DFT results

formula & symmetry & system & functional & remark & result \\
\hline
the gas-phase reaction Ir(EtCp)(chd) + H2 → IrH(chd) + EtCpH & - & chd: 1,3-cyclohexadiene & transition-state theory on PBE0-D3(BJ) & not checked against measurements; the saddle lies below the separated products; oxidative addition wasn't searched & base-10 logarithm of the per-molecule reaction rate in s⁻¹ at 200 °C and p(co-reactant) = 100 Pa -16.2; base-10 logarithm of the per-molecule reaction rate in s⁻¹ at 300 °C and p(co-reactant) = 100 Pa -11.5; base-10 logarithm of the per-molecule reaction rate in s⁻¹ at 400 °C and p(co-reactant) = 100 Pa -8.2 \\
bare W(110) versus amorphous Si$_3$N$_4$ with surface densities of 4.3 nm⁻² NH$_2$ and 4.3 nm⁻² NH & - & initial uptake of HfCl4 after the inhibitor (dimethylamino)trimethylsilane (100 Pa; a layer with a one-molecule gap in each cell wherever it stays), precursor partial pressure 10 Pa & transition-state theory on r2SCAN+rVV10 (no better than guessing on published processes) & this method missed its lab check on sticking probabilities; first steps on ideal surfaces, not a film's selectivity; one patch of a glass that a learned potential made; the slab has a lower form; this approach missed its lab check on selectivity; uptake on Si3N4 may be too high; uptake on W(110) may be too high & log10 uptake rate on W(110) minus log10 uptake rate on Si$_3$N$_4$ at 150 °C 0.0; log10 uptake rate on W(110) minus log10 uptake rate on Si$_3$N$_4$ at 250 °C 0.0; log10 uptake rate on W(110) minus log10 uptake rate on Si$_3$N$_4$ at 350 °C 0.0 \\
isolated Ga⁰–W⁰ atom pair & - & state: lowest found, energy reference: free atoms & scalar-relativistic r2SCAN & not checked against measurements & E$_{int}$ at R = 0.35 Å 7994.7 eV; E$_{int}$ at R = 0.4 Å 5402.6 eV; E$_{int}$ at R = 0.45 Å 3785.3 eV; E$_{int}$ at R = 0.5 Å 2720.2 eV; E$_{int}$ at R = 0.6 Å 1444.0 eV; E$_{int}$ at R = 0.7 Å 786.4 eV \\
reaction Ni(CH3C(CH2)CH3)(tmeda)Cl* → Ni(tmeda)Cl* + CH3C(CH2)CH3* on Al/Ni-terminated NiAl(110) & - & tmeda: tetramethylethylenediamine & optB88-vdW//rev-vdW-DF2 & the same calculation in rev-vdW-DF2 missed its lab check; further bonds break past the saddle & E$_a$ from the adsorbed reactant 0.63 eV \\
gaseous GaBr3(CO) & - & name: tribromo(carbonyl)gallium & r2SCAN-D4//ωB97X-D3(BJ) & not checked against measurements & ionisation energy (vertical) 9.87 eV; adiabatic IP 9.77 eV; vertical EA 0.63 eV; AEA 2.19 eV; VDE of the anion 3.14 eV \\
gaseous AsClBr2 & - & name: dibromochloroarsine & binary-encounter-Bethe (BEB) theory on Hartree-Fock orbitals with an ωB97M-V threshold & not checked against measurements & peak electron-impact TICS 14.1 Å²; electron energy E$_{max}$ at peak ionization cross section 64 eV \\
one F atom + free-standing SV graphene (one C vacancy) & - & at the point of landing & RPBE-D3(0) on r2SCAN+rVV10 geometries & - & total magnetization 0.04 μB \\
a-InGaZnO$_4$ with a surface OH coverage of 6.9 per nm² & - & tetrakis(dimethylamido)hafnium adsorbed, 1.16 nm² supercell, gas pressure 10 Pa & transition-state theory on ωB97M-V//r2SCAN+rVV10 & not checked against measurements; a lower, reacted state exists; one patch of a glass that a learned potential made; the slab has a lower form & log10 θ$_{eq}$ of the intact molecule at 250 °C, neglecting reactions 0.0 \\
MgCl2(10-14) & - & reaction Mg* + 2 Cl* → Mg vacancy + MgCl2(g) at a top Mg atom (originally bonded to 5 Cl), 1.56 nm² cell & r2SCAN+rVV10 & not checked against measurements & E$_{des}$ of the etch product 3.39 eV \\
atomic H adlayer on Ru(10$\bar{1}$5) & - & lateral cell area: 1.35 nm² & RPBE//rev-vdW-DF2 & - & E$_{form}$ per adsorbate (mean, 0.7 nm⁻², H$_2$(g) reference) -0.49 eV; E$_{form}$ per adsorbate (mean, 3.0 nm⁻², H$_2$(g) reference) -0.52 eV; E$_{form}$ per adsorbate (mean, 5.9 nm⁻², H$_2$(g) reference) -0.50 eV; E$_{form}$ per adsorbate (mean, 8.9 nm⁻², H$_2$(g) reference) -0.44 eV; E$_{form}$ per adsorbate (mean, 11.8 nm⁻², H$_2$(g) reference) -0.41 eV; E$_{form}$ per adsorbate (mean, 14.8 nm⁻², H$_2$(g) reference) -0.38 eV \\
gas-phase dissociative electron attachment e⁻ + tBuCOOH → tBu + HOCO⁻ & - & parent molecule: pivalic acid & PBE0-D3(BJ)//ωB97X-D3(BJ) & not checked against measurements & thermochemical threshold at 0 K 2.36 eV \\
clean C54-TiSi$_2$(001) slab & - & Cl atom (in Cl3Si; bonded to Si) of reacted SiCl4 (split into Cl3Si (on Si and Ti) and Cl (on Ti)), areal coverage of 0.64 per square nanometer & RPBE ΔSCF on r2SCAN+rVV10 geometries & not checked against measurements; the thin slab distorts; the surface is metastable, as it has a lower form; other products may be lower & Cl 2p3/2 CLS vs. Si-bonded Cl in gas-phase SiCl$_4$ (WF of the adsorbate-free surface added) -2.99 eV \\
SnRhLa & #189 & r2SCAN-optimized geometry & r2SCAN + Boltzmann transport with a constant relaxation time & this method missed its lab check on Hall coefficients for a constant mean free path & ordinary low-field Hall coefficient R$_H$ for B ∥ a at 295 K (negative for electrons) -0.800 ×10⁻¹⁰ m³/C; low-field ordinary Hall coeff. (295 K, B ∥ c, n-type negative) 6.86 ×10⁻¹⁰ m³/C; directional mean of the ordinary Hall coefficient for ω$_{cτ}$ ≪ 1 at 295 K (R$_H$ < 0 for electrons) 1.75 ×10⁻¹⁰ m³/C \\
NiCl$_2$(10$\bar{1}$4) slab & - & reaction Ni(N2H4)2* + 2 Cl* → Ni vacancy + NiCl2(N2H4)2(g) at a top Ni atom (originally bonded to 5 Cl), A = 1.44 nm² per surface cell & r2SCAN+rVV10 & not checked against measurements; another spin state is close in energy & E$_{des}$ of the etch product 3.72 eV \\
bismuth-doped TiO$_2$ anatase with interstitial hydrogen (1 Bi in place of Ti and 1 H_int in 8 formula units) & - & most stable arrangement identified, P1 cell fully relaxed at 0 GPa, ideal anatase axis convention with a ≤ b & LDA & the same calculation in PBEsol on the r2SCAN+rVV10 structure missed its lab check & optical relative permittivity parallel to a 6.78; electronic dielectric constant ε$_∞$ along b 6.34; c-axis electronic dielectric constant 6.31 \\
gaseous SiH2FCl & - & name: chlorofluorosilane & r2SCAN-D4//ωB97X-D3(BJ) & - & adiabatic IP 11.27 eV \\
gas-phase reaction GeH3(CF3) → GeH2 + CHF3 & - & - & ωB97M(2)//PBE0-D3(BJ) & not checked against measurements & molar enthalpy of reaction, Δ_rH_m, at 298 K 121.4 kJ/mol \\
CH$_3$NH$_2$* → CH$_3$NH* + H* on the Al-terminated RuAl(100) surface & - & - & harmonic transition-state theory on r2SCAN+rVV10//rev-vdW-DF2 & the same calculation in rev-vdW-DF2 missed its lab check on barriers; the program warned about an electronic state & log10 k$_{fwd}$ (s⁻¹) at 200 °C 3.6; log10 k$_{fwd}$ (s⁻¹) at 300 °C 5.2; log10 k$_{fwd}$ (s⁻¹) at 400 °C 6.4 \\
Si(001)-(2×1) with all other surface sites capped by H & - & reaction NH3(g) → NH2* + H* (dissociative adsorption) at neighbouring atoms of two dimers in one row (bare Si and bare Si), lateral cell area of 2.36 nm² & rev-vdW-DF2//r2SCAN+rVV10 & r2SCAN+rVV10 missed its lab check on barriers & energy barrier measured from the adsorbed state 0.39 eV; relative energy of the transition state (zero = separated reactants) -1.02 eV; E$_a$,rev 1.44 eV \\
gaseous octamethylcyclotetrasiloxane (OMCTS) & - & O atom (bonded to 2 Si; one of 4 alike), gas phase, single molecule & HSE06 ΔSCF on r2SCAN+rVV10 geometries & - & O 1s XPS binding energy on the vacuum scale with single-line experimental calibration 537.03 eV; XPS chemical shift of O 1s vs. O bonded to 2 H in H$_2$O(g) -2.87 eV \\
monolayer MoTe$_2$ with an adsorbed Mo_6 cluster & - & most favorable adsorption geometry found, cluster unreacted with the surface & PBEsol & the same calculation in r2SCAN+rVV10 missed its lab check; rests on an intact structure that is metastable against reacting with the surface & E$_f$/atom, referenced to the bulk metal 2.64 eV; per-atom atomisation energy of the adsorbed cluster into gas-phase atoms, leaving the clean slab 4.48 eV; energy to split into supported clusters of 4 and 2 atoms 4.94 eV; energy to split into supported clusters of 3 and 3 atoms 5.57 eV \\
a-SiO$_2$ with a surface OH coverage of 4.1 per nm² & - & reaction O-H* + Hf(NMe2)4 → O-Hf(NMe2)3* + HNMe2 (Hf(NMe2)4 = tetrakis(dimethylamido)hafnium) at a full inhibitor layer of butylphosphonic acid (bound by BuPO3H2 + OH* → PC4H10O3* + H2O; 3.4 per nm²), less one molecule per cell,, slab cell with a surface area of 1.45 nm² & ωB97M-V//r2SCAN+rVV10 & not checked against measurements; a higher saddle may lie on the way; an unconfirmed saddle; one patch of a glass that a learned potential made; the slab has a lower form & ΔE$_{TS}$ (vs. separated reactants) -1.35 eV; reaction barrier from the adsorbed state 0.19 eV \\
Nb$_2$P$_5$ & #62 & - & rev-vdW-DF2 & not checked against measurements & enthalpy of formation at 298 K from solid Nb and black phosphorus (harmonic approximation) -0.621 eV atom⁻¹ \\
gaseous SiH3(NHMe) & - & name: (methylamino)silane & ωB97M-V//ωB97X-D3(BJ) & - & N 2p character of the vertically ionized orbital 72 %; H 1s character of the vertically ionized orbital 22 %; r$_{rms}$ (ionized orbital, vertical ionization) 1.6 angstrom \\
bare TiN(100) & - & C atom (in C8H10O2Ru; bonded to 2 H, C and Ru; one of 2 alike) of the adsorbed product of the step Ru(dmbd)(CO)3 → Ru(dmbd)(CO)2* + CO* (dmbd = 2,3-dimethylbutadiene), coverage 0.86 per nm² & r2SCAN ΔSCF on r2SCAN+rVV10 geometries & not checked against measurements; the product may have lower forms & initial-state part of the C 1s shift (relative to C bonded to 2 H, C and Ru in gaseous Ru(dmbd)(CO)3, after adding the adsorbate-free surface's work function) -1.34 eV \\
FSG dielectric (SiOF) with [F] = 7 at.% (Si$_{36}$F$_8$O$_{68}$) & - & reaction Si-F + H2O → Si-OH + HF of one molecule with one Si-F bond, one 1.58 Å bond sampled as typical, leaving F initially bonded to 1 Si, attacked Si lying 1.58 Å from its F neighbour and 1.60, 1.62 and 1.62 Å from its three O neighbours & rev-vdW-DF2 on r2SCAN+rVV10 geometries & the same calculation in r2SCAN+rVV10 missed its lab check on reaction energies; the glass is a bond-switching model & reaction energy (relative to the gas-phase molecule and pristine glass, by-product in the gas phase, negative if exothermic) 0.31 eV \\
aqueous [Ti(OH)3(H2O)3]⁺ & - & octahedral, singlet & B3LYP-D4/C-PCM with 12 explicit outer waters & - & mean Ti–O(hydroxo) distance 1.831 angstrom; mean titanium–oxygen distance for inner-sphere water ligands 2.197 angstrom; average number of HBs donated to the outer solvating waters 8.7; average number of H-bonds accepted from outer-shell waters 3.7 \\
gaseous FeCpMe(CO)⁻ & - & doublet, anion of: carbonyl(cyclopentadienyl)(methyl)iron & ωB97M-V//ωB97X-D3(BJ) & - & electronic energy of the S = 3/2 state relative to the S = 1/2 state 0.35 eV \\
NiSi & Pnma & MnP-type structure, axes b < a < c, in tension along [110], other stresses relaxed & r2SCAN & the structure may change to another form before the highest stress & volumetric strain at a tensile strain of 12.8% 5.4 %; volumetric strain at a tensile strain of 13.1% 5.5 %; volumetric strain at a tensile strain of 13.8% 5.8 %; volumetric strain at a tensile strain of 15% 6.4 %; volumetric strain at a tensile strain of 17.5% 7.6 % \\
HfO$_2$ & #14 & baddeleyite, a < b < c, β = 100°, uniaxial tensile stress along [10$\bar{1}$] & RPBE & past the peak, where the crystal may have given way & tensile stress (true) at 5.9% extension 8.58 GPa \\
gaseous [NbF5]2 & - & name: niobium pentafluoride dimer & B2GP-PLYP-D3(BJ)//ωB97X-D3(BJ) & not checked against measurements & ionisation energy (vertical) 15.13 eV; adiabatic IP 12.97 eV; vertical EA 2.11 eV; AEA 2.86 eV; VDE of the anion 3.79 eV \\
amorphous In-Ga-Zn oxide (In:Ga:Zn = 3:1:1) & - & O atom (bonded to 3 In and 1 Ga; 3.80 Å from the defect) at interstitial H (charge +1; as a hydroxyl; nearest metals In at 2.6 Å, Zn at 2.7 Å, In at 2.7 Å, Ga at 2.7 Å and In at 2.8 Å) & HSE06 on r2SCAN geometries & such values missed their lab check; a learned potential made the glass & C_Q(¹⁷O) 2.88 MHz \\